Simulation summary

We ran r2SCAN+rVV10 on SrSnO3(010)/Ge(100) and found that its work of separation is 1.48 J/m², its shortest distance across is 1.84 Å and its interface dipole is -0.537 eV.
We ran r2SCAN+rVV10 on Im-3m Li(110) on I4/mcm Zr2Si(211) and found that its work of separation is 1.85 J/m², its shortest distance across is 2.57 Å and its contact potential is -0.813 eV.